First-principles data

When Bi10O12(SeO4)3 (C2, monoclinic) is calculated with DFT-r2SCAN, the mean atoms-in-molecules (AIM) basin volume for Bi is 19.4 Å³, the mean atoms-in-molecules (AIM) basin volume for Se is 8.1 Å³ and the mean atoms-in-molecules (AIM) basin volume for O is 14.8 Å³.